Formula & Space group & System & Functional & Remark & Result \\
\hline
bond-breaking step MoCl5* → MoCl4* + chlorine adatom on molybdenum (321) with a preadsorbed CH3 density of 7.2 nm⁻² & - & slab cell with a surface area of 1.11 nm² & harmonic transition-state theory on RPBE//rev-vdW-DF2 & the layer rearranges into a higher form than its reference, and a lower one may exist; the search may have missed a lower arrangement of the layer; may be too fast, as any rise to the separated fragments isn't counted & log10(reaction probability per collision from the gas) at 300 °C, site blocking by the layer ignored -16.4 \\
ordered Mg0.75Cd0.25Te & P-43m, no. 215 & Bi_Cd defect, ordered alloy & DD-RSH-CAM & - & zero-phonon energy for hole capture at a centre of charge 0 2.14 eV; lattice relaxation energy for hole capture by the 0 charge state 0.86 eV; ⟨ħω⟩ (h⁺ capture, initial q = 0) 13 meV; lower bound on the Huang–Rhys factor S for hole capture in charge state 0 64.5; classical barrier for nonradiative hole capture in charge state 0 0.47 eV; emission peak energy for radiative hole capture in charge state 0 1.27 eV \\
cleavage of the Al(C2H5)2–acac bond of adsorbed Al(C2H5)2(acac) on the Al-terminated (100) surface of NiAl & - & acac: acetylacetonate & harmonic transition-state theory on RPBE//rev-vdW-DF2 & only an estimate, as no saddle converged & base-10 logarithm of the forward reaction rate constant in s⁻¹ at 200 °C 7.1; base-10 logarithm of the forward reaction rate constant in s⁻¹ at 300 °C 8.3; base-10 logarithm of the forward reaction rate constant in s⁻¹ at 400 °C 9.2; 300 °C reverse rate constant per site at unit coverages, log10(k/s⁻¹) 8.0; log10 of the probability of reaction per surface impingement from the gas at 300 °C -2.4 \\
bilayer of GaSe-type Ga2SSe (S-Ga-Ga-Se from the bottom) on PtSe2 in AbC BccB stacking & - & atomic planes listed from the bottom, A/B/C for anions, layers strained to share one in-plane unit cell & HSE06-D3(BJ) on r²SCAN+rVV10 geometries & not checked against measurements & out-of-plane potential difference (top minus bottom, in vacuum) 257.5 mV \\
bond-breaking step H2O2* → OOH* + hydrogen adatom on iridium (111) with a preadsorbed CO density of 7.8 nm⁻² & - & slab cell with a surface area of 1.03 nm² & optB88-vdW//rev-vdW-DF2 & the same calculation in rev-vdW-DF2 missed its lab check on clean surfaces' barriers; the layer rearranges into a higher form than its reference, and a lower one may exist; it binds differently on the clean surface & transition-state energy relative to that on the clean surface, both referenced to the gas phase 0.26 eV \\
OsAl & Pm-3m, no. 221 & Pd_Os defect, chemical-potential range limited by precipitation of the pure elements or by vacancies forming spontaneously, without other compounds as competing phases & PBEsol on r²SCAN geometries & not checked against measurements & Pd impurity formation energy in the Os-rich limit, referenced to bulk Pd -1.26 eV; Pd impurity formation energy in the Al-rich limit, referenced to bulk Pd -1.96 eV \\
gas-phase complex formed between NbCl5 and CH3C(O)OH before protolysis releases HCl and leaves Nb(CH3C(O)O)Cl4 & - & multiplicity: singlet & ωB97M-V//ωB97X-D3(BJ) & not checked against measurements & enthalpy relative to the separated reactants at 298 K -89.9 kJ/mol \\
gaseous ZnMe(OtBu) & - & name: (tert-butoxo)(methyl)zinc & binary-encounter-Bethe (BEB) theory on Hartree-Fock orbitals with an ωB97M-V threshold & this method missed its lab check & maximum of the total ionization cross section σ_ion(E) for electron collisions 17.7 Å² \\
Ta2C & P-3m1 & Na on Ta's site, rich limits set by the pure elements or spontaneous vacancies, ignoring other compounds & optB86b-vdW on r²SCAN geometries & not checked against measurements & Na impurity formation energy in the Ta-rich limit, referenced to bulk Na 4.60 eV; Na impurity formation energy in the C-rich limit, referenced to bulk Na 3.60 eV \\
amorphous multicomponent oxide with In, Ga and Zn cations in a mole ratio of 2:1:1 & - & In atom (with a share of the trapped electrons; neighbours O at 2.17, 2.18, 2.20, 2.37 and 2.37 Å; nearest metal In at 2.86 Å; 2.74 Å from the defect) at interstitial H (charge -1; as a hydroxyl; nearest metals Zn at 2.6 Å, Ga at 2.7 Å, In at 2.7 Å, In at 2.7 Å and Zn at 3.1 Å) & LAK on r²SCAN geometries & such values missed their lab check, which had only other elements; a learned potential made the glass; it may ionize in a larger cell; metals trap two of the electrons, and in HSE06 such forms are almost never as stable as charge +1 & quadrupole coupling constant C_Q of ¹¹⁵In 203 MHz; asymmetry ηQ of the quadrupole coupling tensor 0.76 \\
rutile TiO2 with 1 Ga for Ti and 1 V for Ti in 16 formula units & - & lowest arrangement found, stress-free, space group Cm & HSE06 on r²SCAN+rVV10 geometries & not checked against measurements & calculated band-gap energy 3.02 eV \\
α-cristobalite SiO2(101) surface with 4.9 single silanol groups/nm² & - & reaction O-Sn(OMe)3* + NH3 → O-Sn(NH2)(OMe)2* + MeOH (co-reactant's ligand exchange; following O-H* + Sn(OMe)4 → O-Sn(OMe)3* + MeOH; the grafted Sn is bonded to one O and one OH of the surface), A_cell = 1.63 nm² & r²SCAN+rVV10 & - & vacuum-referenced highest occupied level of the unreacted slab -6.70 eV; vacuum-referenced LUMO level of the slab prior to the reaction -2.82 eV; change in outward dipole moment per cell from the initial surface to the transition state 0.39 e Å \\
bare TiSi2 (001) substrate (C54 phase) & - & surface Ti atom (bonded to 8 Si, and to Cl and Mo of the adsorbate; level with the adsorbate-free surface's top heavy atom; one of 2 alike) beside reacted MoCl5 (split into Cl3Mo (on Si and Ti) and 2 × Cl (on Ti)), surface coverage 0.64 nm⁻² & PBEsol ΔSCF on r²SCAN+rVV10 geometries & its lab check passed, but had no case like this; the thin slab distorts; the surface is metastable, as it has a lower form; may be in another magnetic state; other products may be lower & titanium 2p3/2 core-electron binding energy shift (ΔCEBE) from the same level in the substrate 0.58 eV \\
bixbyite indium sesquioxide & Ia-3, no. 206 & C_O defect, total spin moment of 1 μB in the +3 charge state and 0 μB in the +2 charge state & HISS & it has rearranged away from the named sites; a lower state was found; one charge is never the lowest (negative U) & mass-weighted atomic displacement between the relaxed +3 and +2 charge states 6.97 amu^½ Å; maximum atomic displacement between charge states +3 and +2 0.58 angstrom \\
gaseous RhHBrCl(PF3) & - & - & ωB97X-D3(BJ) & - & μ_tot 1.76 D \\
gaseous W(CO)5(PMe3)⁻ & - & doublet, anion of: pentacarbonyl(trimethylphosphine)tungsten & ωB97X-D3(BJ) & more diffuse functions might bind the anion more & q_Hirshfeld(W) -0.05 e; minimum Hirshfeld fragment charge of one carbonyl ligand -0.24 e; most positive Hirshfeld charge on a single CO ligand -0.15 e; Hirshfeld charge on the trimethylphosphine ligand 0.13 e; Hirshfeld Nα − Nβ for the W atom -0.02; minimum Hirshfeld spin population on a single CO ligand -0.03 \\
bare Co(0001) & - & reaction NH3 → NH2* + H* (dissociative adsorption), 0.84 nm² cell & transition-state theory on rev-vdW-DF2//r²SCAN+rVV10 & r2SCAN+rVV10 missed its lab check on barriers & decadic logarithm of the rate per available site in 1/s, from the gas phase over the barrier, at 1 Torr and 200 °C 0.6; decadic logarithm of the rate per available site in 1/s, from the gas phase over the barrier, at 1 Torr and 300 °C 1.0; decadic logarithm of the rate per available site in 1/s, from the gas phase over the barrier, at 1 Torr and 400 °C 1.2; base-10 logarithm of the rate constant (s⁻¹) at 100 °C, with the adsorbed state as the initial state -0.9; base-10 logarithm of the rate constant (s⁻¹) at 200 °C, with the adsorbed state as the initial state 1.8; base-10 logarithm of the rate constant (s⁻¹) at 300 °C, with the adsorbed state as the initial state 3.7 \\
gaseous SiCl3(NiPr2) & - & name: trichloro(diisopropylamino)silane & G0W0@ωB97X-D3(BJ)//ωB97X-D3(BJ) & not checked against measurements & vertical ionization energy from occupied level 20 (counted from the HOMO, degenerate levels as one) 20.3 eV; vertical ionization energy from occupied level 21 (counted from the HOMO, degenerate levels as one) 22.6 eV; vertical ionization energy from occupied level 22 (counted from the HOMO, degenerate levels as one) 23.8 eV; vertical ionization energy from occupied level 23 (counted from the HOMO, degenerate levels as one) 25.1 eV; vertical ionization energy from occupied level 24 (counted from the HOMO, degenerate levels as one) 25.2 eV; vertical ionization energy from occupied level 25 (counted from the HOMO, degenerate levels as one) 26.1 eV \\
bare RuAl (110) substrate & - & Cl atom (bonded to Al and 2 Ru of the surface) of reacted TaCl5 (split into Cl4Ta (on Al and Ru) and Cl (on Al and Ru)), surface coverage 1.00 nm⁻² & RPBE ΔSCF on r²SCAN+rVV10 geometries & not checked against measurements; other products may be lower & ΔEB(Cl 2p3/2) + Φ(adsorbate-free surface), relative to the average over 5 Cl bonded to Ta in gaseous TaCl5 -2.35 eV \\
Pb2ZrTiO6 & R3m & Re on Zr's site, with the pure elements as reservoirs & r²SCAN with HSE06 band edges & not checked against measurements & defect formation enthalpy with the Fermi energy at midgap 6.08 eV; lowest-formation-energy charge state at midgap 2 e \\
Ti-substituted ZnO (P63mc, Zn-site dopant fraction 6.25%, dopant concentration 2.6×10²¹ cm⁻³) & - & periodic neutral dopants, r2SCAN lattice of the undoped material, dopant site symmetry m, SOC not included & LAK on r²SCAN geometries & the same calculation in HSE06 missed its lab check; another form is close in energy, and other methods may prefer it & optical effective mass along the c axis (undoped host, rigid bands, same electron concentration) 0.567 m_0; optical mass tensor component normal to c for undoped host bands rigidly filled to the same electron density 0.586 m_0 \\
(0001) face of bare rhenium & - & ordered monolayer of the carboxylic acid C11H5F17O2 (R-COOH → RCOO* + ½ H2, R = 1H,1H,2H,2H-perfluorodecyl), packing density 3.81 molecules/nm², 1 per supercell & rev-vdW-DF2 & - & number of gauche torsions along the tails, Ng 0 per cell; mean number of surface anchoring bonds 2 per molecule; average length of the bonds between the molecule's oxygen and surface rhenium 2.15 angstrom \\
bare HfO2(-111) in the monoclinic phase & - & reaction CCTBA → CO* + C11H10Co2O5* (dissociative adsorption), in-plane supercell area 1.31 nm² & r²SCAN+rVV10 & - & Bader net atomic charge on the reacting Hf atom, transition state 2.68 e; Bader net atomic charge on the reacting O atom, transition state -1.36 e; Bader net atomic charge on the reacting Co atom, transition state 0.83 e; Bader net atomic charge on the reacting C atom, transition state 0.83 e \\
Al(CH3)3_ad on the IrAl(110) facet terminated by both Al and Ir and already bearing CH2CHCH2 at a surface density of 2.9 nm⁻² & - & slab cell with a surface area of 1.02 nm² & rev-vdW-DF2 & a bond is so stretched that an adsorbate may be little more than its pieces; an adsorbed state may be short-lived; it may split as it lands & net Bader charge of the adsorbate 0.34 e; change in surface work function after adsorption 0.21 eV; largest harmonic frequency of the adsorbed species 3024 1/cm \\
gaseous Rh(EtCp)(CO) & - & name: carbonyl(ethylcyclopentadienyl)rhodium & G0W0@ωB97X-D3(BJ)//ωB97X-D3(BJ) & not checked against measurements; a ground state's spin is unsure & vertical ionization energy from occupied level 19 (counted from the HOMO, degenerate levels as one) 20.5 eV; vertical ionization energy from occupied level 20 (counted from the HOMO, degenerate levels as one) 22.6 eV; vertical ionization energy from occupied level 21 (counted from the HOMO, degenerate levels as one) 24.8 eV; vertical ionization energy from occupied level 22 (counted from the HOMO, degenerate levels as one) 27.1 eV; vertical ionization energy from occupied level 23 (counted from the HOMO, degenerate levels as one) 33.7 eV \\
AlN (aluminum nitride) & - & Y_Al-Va_Al complex, charge -2, spin 1/2, about Cs symmetry, nucleus: N with 3 Al at 1.80 to 1.82 Å, 3.44 Å from the atom with the most spin, mean of 2 alike & r²SCAN on HSE06 geometries & - & ¹⁴N NQCC -0.58 MHz; spin density integrated over the atom's Voronoi cell 0.022 electrons \\
amorphous gallium zinc oxide with an atomic Ga:Zn ratio of 1:5 & - & Zn atom (bonded to 4 O at 1.92 to 2.03 Å), undefected host, quenched structure no. 6 & LAK on r²SCAN geometries & such values missed their lab check; a learned potential made the glass & ⁶⁷Zn quadrupolar coupling constant C_Q 11.2 MHz \\
Si3N4 on polar GaN surfaces & - & N atom (bonded to 3 Ga at 1.81 to 1.89 Å; 2.7 Å from the defect's centre; 1.2 Å into the GaN from the interface at the N face (000-1) of GaN) at an N vacancy (charge +3; 3.3 Å into the GaN from the interface at the N face (000-1) of GaN) in a stack & PBEsol ΔSCF on HSE06 geometries & atoms' shifts narrowly missed their lab check; one small model of the interface; a final state kept from drawing electrons into an empty level & N 1s BE shift (reference: mean line position inside defect-free GaN) 0.67 eV; initial-state N 1s CLS vs. the mean line of the defect-free GaN interior 0.87 eV; screening contribution to the N 1s core-level shift, referenced to the average inside the GaN without the defect -0.20 eV \\
sapphire (aluminium oxide) & - & Te_O defect, total spin moment of 0 μB in the +6 charge state and 1 μB in the +5 charge state & HISS & it has rearranged away from the named sites; the same atoms are lower as another defect; an unsure charge correction; such values missed their lab check & emission bandwidth at 0 K for electron capture by a center of charge +6 0.73 eV \\
AlAs (aluminum arsenide) & F-43m, no. 216 & substitutional Si on the As site at the Al-core 90° Shockley partial, Burgers vector 1/6⟨112⟩, line along ⟨110⟩, glide plane (111), core structure: glide set, with the double-period reconstruction, one defect per 16.1 Å of line & HSE06 on r²SCAN geometries & not checked against measurements; includes the potential of a charged line, which depends on the cell & (+1/-1) transition level above the bulk valence band maximum for the defect at the dislocation core 1.41 eV \\
amorphous Al2O3 film on amorphous In3GaZn2O8 & - & Zn atom (bonded to 4 O at 1.90 to 2.12 Å; 4.5 Å from the defect's centre; 3.6 Å into the amorphous In3GaZn2O8 from the interface) at an O vacancy (charge 0; 1.1 Å into the amorphous In3GaZn2O8 from the interface) in a stack & HSE06 ΔSCF & atoms' shifts narrowly missed their lab check; one small model of the interface; includes a wider rearrangement of the stack; atoms move off their sites & Zn 2p core-level shift with respect to the mean binding energy in the interior of a-In3GaZn2O8 without the defect 0.14 eV \\
gas-phase protolytic ligand exchange between ZrF4 and CH3CH(CH3)OH forming Zr(CH3CH(CH3)O)F3 and HF & - & - & CCSD(T)//ωB97X-D3(BJ) & the same calculation in ωB97M-V missed its lab check on transition metals' reaction enthalpies & heat of reaction ΔH at 298 K 17.9 kJ/mol \\